1. ZnNi3S4 (space group P-43m, No. 215): PBEsol+SOC electronic density of states near the Fermi level (within about 0.2 eV) 0.859 states/eV per atom
2. W5TiNi2 (space group P-4m2, No. 115): PET-OMat-S (machine-learned potential) (remark: without LO-TO splitting) highest phonon wavenumber at q = 0 (without LO–TO splitting) 376 1/cm